Computed values

rev-vdW-DF2 gives Mn_3 on single-layer WSe2 (minimum-energy configuration found, non-reacted with the surface) (remark: the same calculation in r2SCAN+rVV10 missed its lab check; the heaped form may be barely stable, or a saddle) a per-atom dissociation energy of the supported cluster into isolated adatoms of 0.88 eV, an adatom detachment energy (one atom, final state an isolated adatom) of 1.66 eV and an energy released per atom on forming the adsorbed cluster from free gas-phase atoms (positive if exothermic) of 1.33 eV.
r²SCAN+rVV10 predicts that Co_3 on Si(111):CH3, one CH3 per outermost Si atom (minimum-energy configuration found, non-reacted with the surface) (remark: this method missed its lab check; an atom lies within the surface; may include a change of the surface itself; includes the cost of raising sunken adatoms to the surface; the flat form isn't level) has a per-atom dissociation energy of the supported cluster into isolated adatoms of 0.13 eV and an adatom detachment energy (one atom, final state an isolated adatom) of -0.27 eV.
HSE06+D3(BJ)//r²SCAN+rVV10 gives In_4 on monolayer h-BN (minimum-energy configuration found, non-reacted with the surface) (remark: the same calculation in r2SCAN+rVV10 missed its lab check) a per-atom dissociation energy of the supported cluster into isolated adatoms of 1.06 eV, an energy released per atom on forming the adsorbed cluster from free gas-phase atoms (positive if exothermic) of 1.47 eV and a fragmentation energy, N → 2 + 2 atoms, both fragments adsorbed of 1.68 eV.
PBEsol gives platinum cluster (n = 3) on a bare MgO(100) substrate (minimum-energy configuration found, non-reacted with the surface) (remark: the same calculation in r2SCAN+rVV10 missed its lab check) a per-atom dissociation energy of the supported cluster into isolated adatoms of 1.05 eV, an adatom detachment energy (one atom, final state an isolated adatom) of 2.28 eV and an excess energy per atom relative to the bulk metal of 2.48 eV.
PBEsol predicts that copper cluster (n = 3) on a bare GaAs(110) substrate (minimum-energy configuration found, non-reacted with the surface) (remark: the same calculation in r2SCAN+rVV10 missed its lab check; an atom lies within the surface) has a per-atom dissociation energy of the supported cluster into isolated adatoms of 0.54 eV, an adatom detachment energy (one atom, final state an isolated adatom) of 0.54 eV, an excess energy per atom relative to the bulk metal of 1.03 eV and an energy released per atom on forming the adsorbed cluster from free gas-phase atoms (positive if exothermic) of 3.05 eV.
r²SCAN+rVV10 predicts that In_6 on low-temperature (α) cristobalite SiO2(101), 4.9 F·nm⁻² (minimum-energy configuration found, non-reacted with the surface) (remark: this method missed its lab check) has a per-atom dissociation energy of the supported cluster into isolated adatoms of 1.39 eV, an adatom detachment energy (one atom, final state an isolated adatom) of 2.26 eV, an energy released per atom on forming the adsorbed cluster from free gas-phase atoms (positive if exothermic) of 1.68 eV and a fragmentation energy, N → 4 + 2 atoms, both fragments adsorbed of 2.75 eV.
r²SCAN+rVV10 gives a 3-atom Au cluster on bare TaC(100) (lowest form found, unreacted with the surface) (remark: this method missed its lab check) a per-atom dissociation energy of the supported cluster into isolated adatoms of 0.18 eV, an adatom detachment energy (one atom, final state an isolated adatom) of 0.34 eV, an excess energy per atom relative to the bulk metal of 0.72 eV and an energy released per atom on forming the adsorbed cluster from free gas-phase atoms (positive if exothermic) of 3.10 eV.
r²SCAN+rVV10 predicts that Mo_n (n = 6) on O-precovered Ru(0001) (¼ ML O in hcp hollows, 2×2 periodicity) (minimum-energy configuration found, non-reacted with the surface) (remark: this method missed its lab check; a larger cell may hold a lower, longer shape; rests on an intact structure that is metastable against reacting with the surface; the slab's magnetism may be an artefact) has a per-atom dissociation energy of the supported cluster into isolated adatoms of 0.81 eV, an adatom detachment energy (one atom, final state an isolated adatom) of 0.71 eV, an excess energy per atom relative to the bulk metal of 1.47 eV, an energy released per atom on forming the adsorbed cluster from free gas-phase atoms (positive if exothermic) of 4.52 eV, a fragmentation energy, N → 4 + 2 atoms, both fragments adsorbed of 0.88 eV and a fragmentation energy, N → 3 + 3 atoms, both fragments adsorbed of 0.79 eV.
PBEsol predicts that Ir_4 cluster on TiN(111) with O at 100% of the next-layer N sites (minimum-energy configuration found, non-reacted with the surface) (remark: the same calculation in r2SCAN+rVV10 missed its lab check; rests on an intact structure that is metastable against reacting with the surface; an idealized termination) has a per-atom dissociation energy of the supported cluster into isolated adatoms of 2.60 eV, an adatom detachment energy (one atom, final state an isolated adatom) of 3.95 eV and a fragmentation energy, N → 2 + 2 atoms, both fragments adsorbed of 4.45 eV.
r²SCAN+rVV10 predicts that a 6-atom Al cluster on hydroxylated α-Al2O3(0001), with 15.3 bridging OH per nm² (lowest form found, unreacted with the surface) (remark: this method missed its lab check; rests on an intact structure that is metastable against reacting with the surface) has a per-atom dissociation energy of the supported cluster into isolated adatoms of 1.29 eV, an excess energy per atom relative to the bulk metal of 1.13 eV, an energy released per atom on forming the adsorbed cluster from free gas-phase atoms (positive if exothermic) of 2.61 eV, a fragmentation energy, N → 4 + 2 atoms, both fragments adsorbed of 3.23 eV and a fragmentation energy, N → 3 + 3 atoms, both fragments adsorbed of 2.54 eV.
RPBE gives a 3-atom In cluster on W(110) (lowest form found, unreacted with the surface) (remark: the same calculation in r2SCAN+rVV10 missed its lab check) a per-atom dissociation energy of the supported cluster into isolated adatoms of 0.10 eV, an adatom detachment energy (one atom, final state an isolated adatom) of 0.17 eV and an energy released per atom on forming the adsorbed cluster from free gas-phase atoms (positive if exothermic) of 2.65 eV.
HSE06+D3(BJ)//r²SCAN+rVV10 predicts that a 6-atom Cu cluster on bare bixbyite In2O3(111) (lowest form found, unreacted with the surface) (remark: the same calculation in r2SCAN+rVV10 missed its lab check) has a per-atom dissociation energy of the supported cluster into isolated adatoms of 0.26 eV and an energy released per atom on forming the adsorbed cluster from free gas-phase atoms (positive if exothermic) of 2.56 eV.
r²SCAN+rVV10 predicts that 3-atom nickel cluster on the (0001) surface of cobalt (minimum-energy configuration found, non-reacted with the surface) (remark: this method missed its lab check) has a per-atom dissociation energy of the supported cluster into isolated adatoms of 0.42 eV, an adatom detachment energy (one atom, final state an isolated adatom) of 0.88 eV, an excess energy per atom relative to the bulk metal of 0.65 eV and an energy released per atom on forming the adsorbed cluster from free gas-phase atoms (positive if exothermic) of 4.20 eV.
r²SCAN+rVV10 predicts that 6-atom palladium cluster on the (111) surface of copper (minimum-energy configuration found, non-reacted with the surface) (remark: this method missed its lab check; a larger cell may hold a lower, longer shape) has a per-atom dissociation energy of the supported cluster into isolated adatoms of 0.50 eV, an adatom detachment energy (one atom, final state an isolated adatom) of 0.77 eV, an energy released per atom on forming the adsorbed cluster from free gas-phase atoms (positive if exothermic) of 4.04 eV, a fragmentation energy, N → 4 + 2 atoms, both fragments adsorbed of 1.09 eV and a fragmentation energy, N → 3 + 3 atoms, both fragments adsorbed of 1.16 eV.
RPBE predicts that ruthenium cluster (n = 4) on a bare RuAl(110) substrate (minimum-energy configuration found, non-reacted with the surface) (remark: the same calculation in r2SCAN+rVV10 missed its lab check) has a per-atom dissociation energy of the supported cluster into isolated adatoms of 0.47 eV, an adatom detachment energy (one atom, final state an isolated adatom) of 1.03 eV, an excess energy per atom relative to the bulk metal of 0.95 eV, an energy released per atom on forming the adsorbed cluster from free gas-phase atoms (positive if exothermic) of 5.02 eV and a fragmentation energy, N → 2 + 2 atoms, both fragments adsorbed of 0.99 eV.
RPBE predicts that silver cluster (n = 4) on a bare ZrN(100) substrate (minimum-energy configuration found, non-reacted with the surface) (remark: the same calculation in r2SCAN+rVV10 missed its lab check; a larger cell may hold a lower, longer shape) has a per-atom dissociation energy of the supported cluster into isolated adatoms of 0.11 eV, an adatom detachment energy (one atom, final state an isolated adatom) of 0.44 eV, an excess energy per atom relative to the bulk metal of 0.44 eV, an energy released per atom on forming the adsorbed cluster from free gas-phase atoms (positive if exothermic) of 1.58 eV and a fragmentation energy, N → 2 + 2 atoms, both fragments adsorbed of 0.54 eV.